First-principles data

Within HSE06 (partly with r2SCAN force constants) + T-matrix and Boltzmann transport, interstitial O in zinc-blende BP (F-43m) (neutral, 1e20 defects/cm³, 300 K, relaxation-time approximation) (remark: the same calculation in r2SCAN missed its lab check; from a small supercell, whose images affect the defect strongly) is found to have a ν at 50% cumulative κ_L of 4.1 THz and a phonon MFP at 50% thermal conductivity accumulation of 430 nm.
Within ωB97M-V//ωB97X-D3(BJ), gaseous CoCp(CO) (name: carbonyl(cyclopentadienyl)cobalt) (remark: spin-contaminated; an electronic state is unsure) is found to have an energy of the optimised anion relative to the vertically formed anion of -0.40 eV.
o-Hf₀.₅Zr₀.₅O₂ (Pca2₁, polar) ((101) film at +1% biaxial strain, one quasi-random Hf16Zr16O64 cell) was studied in DFT-PBEsol (remark: not checked against measurements), where its a lattice parameter equals 5.244 Å, its b-axis length equals 5.085 Å and its cell length c equals 5.060 Å.
CF₃ adsorbed on the Ru(0001) surface was studied in RPBE//rev-vdW-DF2 (remark: the same calculation in rev-vdW-DF2 missed its lab check), where its energy of formation from HF(g), CH₄(g) and H₂(g) equals 3.08 eV.
Os on Hf's site in monoclinic HfO2 (P21/c) (net spin 2 μB at charge 0 and 1 μB at charge -1) was studied in DFT (r2SCAN) (remark: such values missed their lab check), where its full width at half maximum of the emission band at 0 K for electron capture at charge 0 equals 0.49 eV.
Within PBEsol on HSE06 geometries, the mean line of the regular Hf atoms inside the amorphous HfO2 in a stack of In-terminated InP(001) capped with HfO₂ (remark: one small model of the interface; the frozen core made Hf's shifts 21% too large in test molecules) is found to have a standard deviation of the initial-state Hf 4f core-level shift across atoms of 0.37 eV.
Within DFT (r2SCAN), monoclinic (P21/c) ZrO₂ with La on 6.25% and Y on 6.25% of cation sites and compensating vacancies on 3.12% of O sites (stress-free, one quasi-random Zr28La2Y2O62 cell) (remark: not checked against measurements) is found to have a smallest pseudocubic lattice constant of 5.199 Å, an intermediate pseudocubic lattice parameter of 5.261 Å and a maximum pseudocubic lattice parameter of 5.346 Å.
one Na atom on free-standing monolayer h-BN with a four-atom hole (one N and its three neighbours) whose 6 rim atoms each carry one H was studied in rev-vdW-DF2 on r2SCAN+rVV10 geometries (remark: the same calculation in r2SCAN+rVV10 missed its lab check), where its E_ads at the most favorable site, referenced to the isolated atom, positive for binding equals 0.20 eV, its E_TS (through-sheet penetration, free atom = 0) equals 1.04 eV, its relative energy of the deepest site (zero: adatom on pristine sheet) equals -0.05 eV and its energy at the through-sheet saddle point with respect to an adatom on the defect-free sheet equals 1.19 eV.
the gas-phase dissociation SiMeF3⁺ → SiF3⁺ + CH3 was studied in ωB97M-V//ωB97X-D3(BJ) (remark: not checked against measurements), where its dissociation energy D_0 equals 1.74 eV.
Within rev-vdW-DF2, the reaction CH3NH* → CH3N* + H* on Al-terminated RuAl(100) is found to have a breaking N-H bond distance at the TS of 1.50 Å, a magnitude of the imaginary vibrational wavenumber at the saddle point, slab kept rigid of 1066 cm⁻¹, a net atomic Bader charges summed over the adsorbate in the transition state of -1.38 e and a zero-point energy correction to the forward activation energy of -0.22 eV.
Within transition-state theory on rev-vdW-DF2//r2SCAN+rVV10, the reaction O-H* + Ru(acac)3 → O-Ru(acac)2* + Hacac (Ru(acac)3 = tris(acetylacetonato)ruthenium) at a full inhibitor layer of bis(dimethylamino)dimethylsilane (bound by SiMe2(NMe2)2 + H* → SiC4H12N* + C2H7N; 2.1 per nm²) on amorphous SiO₂ surface with an OH density of 4.1 nm⁻² (1.45 nm² cell, gas at 10 Pa) (remark: not checked against measurements; crowded by its periodic images; one patch of a glass that a learned potential made; the slab has a lower form; with estimated vibrations) is found to have a log₁₀ of the net reaction rate per surface site (s⁻¹) at 150 °C, side reactions ignored of -36.5, a log₁₀ of the net reaction rate per surface site (s⁻¹) at 250 °C, side reactions ignored of -30.5 and a log₁₀ of the net reaction rate per surface site (s⁻¹) at 350 °C, side reactions ignored of -26.4.
A Pt interstitial in 2H-molybdenum(IV) sulfide was studied in DD-RSH-CAM, where its minimum Pt–S interatomic distance in charge state 0 equals 2.18 Å.
a single Cu adatom on fcc Co(111) was studied in RPBE (remark: the same calculation in r2SCAN+rVV10 missed its lab check on metal adatoms), where its atomic adsorption energy with respect to the isolated atom (negative means binding) equals -2.553 eV.
Within transition-state theory on rev-vdW-DF2//r2SCAN+rVV10, the reaction Mo(cht)(CO)3 → C10H7MoO3* + H* (by C-H scission; Mo(cht)(CO)3 = tricarbonyl(cycloheptatriene)molybdenum) at a full inhibitor layer of 3-hexyne (bound by hexyne → C6H9* + ½ H2; 3.4 per nm²), less one molecule per cell, on clean tungsten (110) surface (1.48 nm² cell, gas at 10 Pa) (remark: not checked against measurements; from a constrained structure, not a true saddle; no path to this product was searched; other bonds change too; the top may be a constrained point on the way into the layer; with estimated vibrations) is found to have a log₁₀ of the net reaction rate per surface site (s⁻¹) at 150 °C, side reactions ignored of -11.6, a log₁₀ of the net reaction rate per surface site (s⁻¹) at 250 °C, side reactions ignored of -10.3 and a log₁₀ of the net reaction rate per surface site (s⁻¹) at 350 °C, side reactions ignored of -9.4.
Within CCSD(T)//PBE0-D3(BJ), the gas-phase reaction CoI2 → Co + I2 (remark: not checked against measurements; spin-orbit coupling is treated only roughly) is found to have a heat of reaction, ΔH, at 298 K of 377.3 kJ/mol.
NiAs-type nickel bismuthide ((10-11) top surface, current along [-12-10], single crystal with fully diffuse surfaces) was studied in r2SCAN + a Boltzmann size-effect model (remark: not checked against measurements; its bulk resistivity comes from a calculation that missed its lab check), where its line resistivity at 295 K (5 nm CD, aspect ratio 1) equals 27.9 μΩ·cm, its line resistivity at 295 K (10 nm CD, aspect ratio 1) equals 18.5 μΩ·cm and its line resistivity at 295 K (20 nm CD, aspect ratio 1) equals 13.8 μΩ·cm.